We ran r²SCAN+rVV10 on NbTe2Se [P2_1/m] (remark: the magnetic order is undecided) and found that its magnetic moment per atom is 0.04 μB per atom.
When TiReTc [P-3m1] (wavelength: 633, thickness: 10) is calculated with PBEsol, for the best-conducting or the mean polarisation (remark: above a zero of ε1 at 0.65 eV that is too damped to count), the lowest plasmon energy (best-conducting or mean polarization) is 10.55 eV.